Calculated properties

Q: What does r²SCAN give for LaAuSb2 (P4/nmm)?
A: The compression modulus is 68 GPa.

Q: What does r²SCAN give for Fe5IrSi2 (P-4m2, no. 115)?
A: The compression modulus is 191 GPa.

Q: What does rVV10 give for rock-salt YS (Fm-3m)?
A: The compression modulus is 94 GPa.
Measurements on it find a bulk modulus of 96.95 GPa.

Q: What does RPBE give for MgCu2 (Fd-3m)?
A: The compression modulus is 84 GPa.
Experiment gives MgCu2 (Fd-3m) a bulk modulus of 88.8 GPa (single crystal, 200 K, adiabatic, from single-crystal elastic constants).

Task: estimate the r2SCAN, Reuss's bound, as under hydrostatic pressure result for alpha-germanium telluride (R3m, no. 160).
Answer: compression modulus 27 GPa
In experiments on it, the bulk modulus is 49.9 GPa.

Q: What does r2SCAN+U+rVV10 give for Co3O8Te (C2/m, no. 12)?
A: The compression modulus is 84 GPa.

Q: What does r²SCAN give for Co7Ni9 (Pm-3m, no. 221)?
A: The compression modulus is 196 GPa.